Simulation summary

PBEsol gives the band of the Si-H stretch of SiH bonded to three Si (3 modes per cell) at the reacting site before the step Si-H* + Hf(NEtMe)4 → Si-Hf(NEtMe)3* + HNEtMe on Si(100)-(2×1), with one H on each dimer atom (1.2 nm² cell) (remark: not checked against measurements) an infrared intensity I_⊥ (per cell, field perpendicular to the surface plane) of 40 km/mol.